Computed values

| crystal | symmetry | theory | elastic constant (C11) [GPa] | elastic constant (C12) [GPa] | elastic constant (C44) [GPa] |
|---|---|---|---|---|---|
| CoHfRhSc | F-43m | DFT-r2SCAN | 253 | 96.6 | 70.6 |
| AsRhZr | F-43m | DFT-r2SCAN | 227 | 126 | 74.4 |